First-principles data

r2SCAN+rVV10 predicts that the reaction Ru(EtCp)2 → C14H17Ru* + H* (by C-H scission, on the surface's metal atoms; Ru(EtCp)2 = bis(ethylcyclopentadienyl)ruthenium) on O-precovered Mo(110) (θ = 0.5 ML, threefold hollows, 2×1 structure) (1.12 nm² cell) has a Bader net atomic charge of the reacting Mo at the saddle point of 0.61 e, a Bader net atomic charge of the reacting C at the saddle point of -0.44 e and a Bader net atomic charge of the reacting H at the saddle point of -0.09 e.